DFT results

[hybrid DFT (HSE06)] diamond cubic Si (Fd-3m), substitutional Y dopant (YSi), charge 0, spin 1/2, about C1 symmetry, nucleus: Si with 4 Si at 2.35 to 2.36 Å, 5.33 Å from the atom with the most spin (remark: sensitive to the k-mesh): site spin magnetisation (Voronoi-cell integration) = 0.028 electrons, atomic s spin population ρs (PAW sphere) = 0.003 electrons, p-projected spin magnetization within the atom's PAW sphere = 0.011 electrons